Simulation summary

Crystal & Space group & Case & Functional & Result \\
\hline
AgSbF6 & R-3 & at 6 GPa & PBEsol & dilatation ΔV/V -25.46 % \\
Ga5PAs3Sb & R3m & +0.75% uniaxial strain along [11-20] & PBEsol & unit-cell parameter c 49.42 Å; mass per unit volume 5.164 g cm⁻³; average distance from each atom to its closest neighbor 2.441 Å; shortest As–neighbor distance in the first coordination shell 2.433 Å; longest As bond length in the first coordination shell 2.471 Å; average Poisson strain -0.216 % \\